Calculated properties

Within r2SCAN+rVV10, the removal of one surface atom as GeCl2(g) on H-capped Ge(100)-(2×1) dimer surface, one H per dimer atom, after Cl substitution of 4.7 H per square nanometre (simulation cell with a 1.28 nm² cross-section parallel to the surface) (remark: not checked against measurements; an upper bound) is found to have a removal energy at the easiest site found, with any ligands taken from the surface of 3.81 eV.